{"compound": "a rearranged form of amorphous InGaZnO4 with OH, after adsorbing 1.7 HF per nm²", "system": "1.16 nm² cell", "method": "r²SCAN+rVV10", "remark": "a rebuilt layer, which a real surface needn't reach; one patch of a glass that a learned potential made", "mean Bader charge before the modification (surface O bonded to 1 H of the added atoms) [e]": -1.27, "mean Bader charge after the modification (surface O bonded to 1 H of the added atoms) [e]": -1.27, "mean length of the intact back bonds to Ga, Zn before the modification (surface O bonded to 1 H of the added atoms) [Å]": 1.870, "mean length of the intact back bonds to Ga, Zn after the modification (surface O bonded to 1 H of the added atoms) [Å]": 2.027}
{"compound": "hydroxylated α-Al2O3(0001) with 15.3 bridging OH/nm², after adsorption of 5.8 HF/nm²", "system": "1.37 nm² cell", "method": "r²SCAN+rVV10", "remark": "a rebuilt layer, which a real surface needn't reach", "mean Bader charge before the modification (lifted surface O bonded to 1 H of the added atoms) [e]": -1.47, "mean Bader charge after the modification (lifted surface O bonded to 1 H of the added atoms) [e]": -1.23}
{"compound": "AlN(10-10), with one NH2 on each top Al and one H on each top N, after adsorbing 1.1 HF per nm²", "system": "0.93 nm² cell", "method": "r²SCAN+rVV10", "mean Bader charge before the modification (surface N bonded to 1 H of the added atoms) [e]": -1.55, "mean Bader charge after the modification (surface N bonded to 1 H of the added atoms) [e]": -1.14}
{"compound": "OH-terminated a-SiO2 with 2.8 HF/nm² adsorbed (rearranged structure)", "system": "1.45 nm² cell", "method": "r²SCAN+rVV10", "remark": "a rebuilt layer, which a real surface needn't reach; one patch of a glass that a learned potential made", "mean Bader charge before the modification (surface O bonded to 1 H of the added atoms) [e]": -1.68, "mean Bader charge after the modification (surface O bonded to 1 H of the added atoms) [e]": -1.48, "mean length of the intact back bonds to Si before the modification (surface O bonded to 1 H of the added atoms) [Å]": 1.628, "mean length of the intact back bonds to Si after the modification (surface O bonded to 1 H of the added atoms) [Å]": 1.623}
{"compound": "monolayer MoS2 with 8.6 S atoms per nm² each replaced by 2 O", "system": "1.40 nm² cell", "method": "r²SCAN+rVV10", "remark": "a rebuilt layer, which a real surface needn't reach", "mean Bader charge before the modification (surface S bonded to 4 O of the added atoms) [e]": -0.66, "mean Bader charge after the modification (surface S bonded to 4 O of the added atoms) [e]": 3.86}
{"compound": "initially bare bixbyite In2O3(111), after replacing 5.1 O per nm² by S", "system": "1.78 nm² cell", "method": "r²SCAN+rVV10", "mean Bader charge before the modification (surface In bonded to 2 S of the added atoms) [e]": 1.92, "mean Bader charge after the modification (surface In bonded to 2 S of the added atoms) [e]": 1.70, "mean length of the intact back bonds to O before the modification (surface In bonded to 2 S of the added atoms) [Å]": 2.212, "mean length of the intact back bonds to O after the modification (surface In bonded to 2 S of the added atoms) [Å]": 2.188}
{"compound": "Si0.5Ge0.5(100)-(2×1), with one H on each dimer atom, after adsorbing 1.6 HCl per nm²", "system": "1.23 nm² cell", "method": "r²SCAN+rVV10", "remark": "a rebuilt layer, which a real surface needn't reach; one random arrangement of the alloy", "mean Bader charge before the modification (surface Si bonded to 1 Cl of the added atoms) [e]": 0.91, "mean Bader charge after the modification (surface Si bonded to 1 Cl of the added atoms) [e]": 0.89, "mean length of the intact back bonds to Ge, Si before the modification (surface Si bonded to 1 Cl of the added atoms) [Å]": 2.404, "mean length of the intact back bonds to Ge, Si after the modification (surface Si bonded to 1 Cl of the added atoms) [Å]": 2.409}
{"compound": "W(110) surface carrying 3.5 adsorbed hydrogen atoms per nm², with no termination before adsorption", "system": "0.85 nm² cell", "method": "r²SCAN+rVV10", "mean Bader charge before the modification (surface W bonded to 1 H of the added atoms) [e]": -0.07, "mean Bader charge after the modification (surface W bonded to 1 H of the added atoms) [e]": 0.09, "mean length of the intact back bonds to W before the modification (surface W bonded to 1 H of the added atoms) [Å]": 2.717, "mean length of the intact back bonds to W after the modification (surface W bonded to 1 H of the added atoms) [Å]": 2.723}
{"compound": "initially bare Mo(110), after adsorbing 1.2 H per nm²", "system": "0.84 nm² cell", "method": "r²SCAN+rVV10", "mean Bader charge before the modification (surface Mo bonded to 1 H of the added atoms) [e]": -0.07, "mean Bader charge after the modification (surface Mo bonded to 1 H of the added atoms) [e]": 0.09, "mean length of the intact back bonds to Mo before the modification (surface Mo bonded to 1 H of the added atoms) [Å]": 2.695, "mean length of the intact back bonds to Mo after the modification (surface Mo bonded to 1 H of the added atoms) [Å]": 2.708}
{"compound": "O adsorbed on clean NiAl(110), coverage 13.0 nm⁻²", "system": "0.92 nm² cell", "method": "r²SCAN+rVV10", "remark": "a rebuilt layer, which a real surface needn't reach; r2SCAN+rVV10's magnetism here may be an artefact", "mean Bader charge before the modification (lifted surface Al bonded to 4 O of the added atoms) [e]": 1.88, "mean Bader charge after the modification (lifted surface Al bonded to 4 O of the added atoms) [e]": 2.57}
{"compound": "clean (2×2) adatom-reconstructed Si(111) surface, with rest atoms, after uptake of 7.8 H atoms/nm²", "system": "1.53 nm² cell", "method": "r²SCAN+rVV10", "remark": "a rebuilt layer, which a real surface needn't reach", "mean Bader charge before the modification (surface Si bonded to 1 H of the added atoms) [e]": 0.01, "mean Bader charge after the modification (surface Si bonded to 1 H of the added atoms) [e]": 0.66, "mean length of the intact back bonds to Si before the modification (surface Si bonded to 1 H of the added atoms) [Å]": 2.394, "mean length of the intact back bonds to Si after the modification (surface Si bonded to 1 H of the added atoms) [Å]": 2.346}
{"compound": "pristine GaN(10-10) after adsorption of 9.1 HCl/nm²", "system": "0.99 nm² cell", "method": "r²SCAN+rVV10", "remark": "a rebuilt layer, which a real surface needn't reach", "mean Bader charge before the modification (lifted surface Ga bonded to 4 Cl of the added atoms) [e]": 1.55, "mean Bader charge after the modification (lifted surface Ga bonded to 4 Cl of the added atoms) [e]": 1.64}
{"compound": "initially bare Al(110), after adsorbing 17.8 Cl per nm²", "system": "0.90 nm² cell", "method": "r²SCAN+rVV10", "remark": "a rebuilt layer, which a real surface needn't reach", "mean Bader charge before the modification (lifted surface Al bonded to 4 Cl of the added atoms) [e]": -0.07, "mean Bader charge after the modification (lifted surface Al bonded to 4 Cl of the added atoms) [e]": 2.47}
{"compound": "pristine monoclinic ZrO2(-111) slab after swapping 5.3 O atoms per nm² for 2 Br atoms each", "system": "1.33 nm² cell", "method": "r²SCAN+rVV10", "remark": "a rebuilt layer, which a real surface needn't reach", "mean Bader charge before the modification (lifted surface Zr bonded to 3 Br of the added atoms) [e]": 2.65, "mean Bader charge after the modification (lifted surface Zr bonded to 3 Br of the added atoms) [e]": 2.37, "mean length of the intact back bonds to O before the modification (lifted surface Zr bonded to 3 Br of the added atoms) [Å]": 2.278, "mean length of the intact back bonds to O after the modification (lifted surface Zr bonded to 3 Br of the added atoms) [Å]": 2.094}
{"compound": "aminated monoclinic HfO2(001), with 3.8 bridging NH2 and 3.8 bridging OH per nm², after replacing 0.9 NH2 per nm² by Br", "system": "1.05 nm² cell", "method": "r²SCAN+rVV10", "remark": "a rebuilt layer, which a real surface needn't reach; the starting surface has a lower form", "mean Bader charge before the modification (surface Hf bonded to 1 Br of the added atoms) [e]": 2.66, "mean Bader charge after the modification (surface Hf bonded to 1 Br of the added atoms) [e]": 2.65, "mean length of the intact back bonds to O before the modification (surface Hf bonded to 1 Br of the added atoms) [Å]": 2.086, "mean length of the intact back bonds to O after the modification (surface Hf bonded to 1 Br of the added atoms) [Å]": 2.098}
{"compound": "Pt(111) surface carrying 5.0 adsorbed iodine atoms per nm², with no termination before adsorption", "system": "0.80 nm² cell", "method": "r²SCAN+rVV10", "remark": "r2SCAN+rVV10's magnetism here may be an artefact", "mean Bader charge before the modification (surface Pt bonded to 1 I of the added atoms) [e]": -0.05, "mean Bader charge after the modification (surface Pt bonded to 1 I of the added atoms) [e]": -0.03, "mean length of the intact back bonds to Pt before the modification (surface Pt bonded to 1 I of the added atoms) [Å]": 2.782, "mean length of the intact back bonds to Pt after the modification (surface Pt bonded to 1 I of the added atoms) [Å]": 2.781}
{"compound": "initially bare rutile TiO2(110), after replacing 0.9 O per nm² by 2 Cl each", "system": "1.15 nm² cell", "method": "r²SCAN+rVV10", "remark": "a rebuilt layer, which a real surface needn't reach; sensitive to the slab's thickness", "mean Bader charge before the modification (surface Ti bonded to 1 Cl of the added atoms) [e]": 2.33, "mean Bader charge after the modification (surface Ti bonded to 1 Cl of the added atoms) [e]": 2.31, "mean length of the intact back bonds to O before the modification (surface Ti bonded to 1 Cl of the added atoms) [Å]": 1.991, "mean length of the intact back bonds to O after the modification (surface Ti bonded to 1 Cl of the added atoms) [Å]": 1.954}
{"compound": "hydroxylated β-Ga2O3(010) slab with terminal and bridging OH densities of 5.8 and 5.8 nm⁻², respectively, plus 2.9 adsorbed HCl per nm²", "system": "1.37 nm² cell", "method": "r²SCAN+rVV10", "mean Bader charge before the modification (surface Ga bonded to 1 Cl of the added atoms) [e]": 1.98, "mean Bader charge after the modification (surface Ga bonded to 1 Cl of the added atoms) [e]": 1.95, "mean length of the intact back bonds to O before the modification (surface Ga bonded to 1 Cl of the added atoms) [Å]": 1.923, "mean length of the intact back bonds to O after the modification (surface Ga bonded to 1 Cl of the added atoms) [Å]": 1.934}
{"compound": "initially bare Cu(110), after adsorbing 22.3 H per nm²", "system": "0.72 nm² cell", "method": "r²SCAN+rVV10", "mean Bader charge before the modification (surface Cu bonded to 2 H of the added atoms) [e]": -0.01, "mean Bader charge after the modification (surface Cu bonded to 2 H of the added atoms) [e]": 0.17, "mean length of the intact back bonds to Cu before the modification (surface Cu bonded to 2 H of the added atoms) [Å]": 2.509, "mean length of the intact back bonds to Cu after the modification (surface Cu bonded to 2 H of the added atoms) [Å]": 2.544}
{"compound": "N adsorbed on clean RuAl(110), coverage 16.0 nm⁻²", "system": "1.00 nm² cell", "method": "r²SCAN+rVV10", "remark": "a rebuilt layer, which a real surface needn't reach; r2SCAN+rVV10's magnetism here may be an artefact", "mean Bader charge before the modification (surface Al bonded to 1 N of the added atoms) [e]": 2.16, "mean Bader charge after the modification (surface Al bonded to 1 N of the added atoms) [e]": 2.22, "mean length of the intact back bonds to Ru before the modification (surface Al bonded to 1 N of the added atoms) [Å]": 2.573, "mean length of the intact back bonds to Ru after the modification (surface Al bonded to 1 N of the added atoms) [Å]": 2.656}
{"compound": "β-Si3N4(0001) (initially 6.0 F/nm² + 6.0 NH/nm²) after 2.0 (N → 3 F) exchanges per nm²", "system": "1.50 nm² cell", "method": "r²SCAN+rVV10", "remark": "a rebuilt layer, which a real surface needn't reach", "mean Bader charge before the modification (surface Si bonded to 1 F of the added atoms) [e]": 3.22, "mean Bader charge after the modification (surface Si bonded to 1 F of the added atoms) [e]": 3.26, "mean length of the intact back bonds to N before the modification (surface Si bonded to 1 F of the added atoms) [Å]": 1.737, "mean length of the intact back bonds to N after the modification (surface Si bonded to 1 F of the added atoms) [Å]": 1.719}
{"compound": "4H-SiC(0001), with one H on each top Si atom, after adsorbing 6.1 HCl per nm²", "system": "0.98 nm² cell", "method": "r²SCAN+rVV10", "remark": "a rebuilt layer, which a real surface needn't reach; on the hexagonally stacked one of this polytype's two terraces", "mean Bader charge before the modification (surface Si bonded to 1 Cl of the added atoms) [e]": 2.87, "mean Bader charge after the modification (surface Si bonded to 1 Cl of the added atoms) [e]": 2.94, "mean length of the intact back bonds to C before the modification (surface Si bonded to 1 Cl of the added atoms) [Å]": 1.879, "mean length of the intact back bonds to C after the modification (surface Si bonded to 1 Cl of the added atoms) [Å]": 1.859}
{"compound": "HF/Y2O3(111) (bixbyite phase, coverage 4.6 nm⁻², clean starting surface)", "system": "1.94 nm² cell", "method": "r²SCAN+rVV10", "remark": "a rebuilt layer, which a real surface needn't reach", "mean Bader charge before the modification (surface Y bonded to 1 F of the added atoms) [e]": 2.20, "mean Bader charge after the modification (surface Y bonded to 1 F of the added atoms) [e]": 2.25, "mean length of the intact back bonds to O before the modification (surface Y bonded to 1 F of the added atoms) [Å]": 2.276, "mean length of the intact back bonds to O after the modification (surface Y bonded to 1 F of the added atoms) [Å]": 2.341}
{"compound": "Ag(100) surface carrying 12.0 adsorbed bromine atoms per nm², with no termination before adsorption", "system": "1.33 nm² cell", "method": "r²SCAN+rVV10", "remark": "a rebuilt layer, which a real surface needn't reach", "mean Bader charge before the modification (lifted surface Ag bonded to 4 Br of the added atoms) [e]": -0.02, "mean Bader charge after the modification (lifted surface Ag bonded to 4 Br of the added atoms) [e]": 0.48, "mean length of the intact back bonds to Ag before the modification (lifted surface Ag bonded to 4 Br of the added atoms) [Å]": 2.883, "mean length of the intact back bonds to Ag after the modification (lifted surface Ag bonded to 4 Br of the added atoms) [Å]": 3.047}